Computed values

thermal ALD of Mo on Mo(111) from MoO2Cl2, then NH3, doses: 10 Pa for 2 s then 100 Pa for 10 s, with 5 s purges by a mean-field microkinetic model on optB88-vdW//rev-vdW-DF2 (worse than guessing on published processes) (remark: this model missed its lab check; a real surface may go on oxidising; saturation is unsure, as dense layers rebuild the surface; no growth of Mo, with solid MoN favoured; that may be false, as this functional puts deposition too far uphill) -> net areal density of Mo atoms added per cycle at 100 °C 0.00 atoms/nm²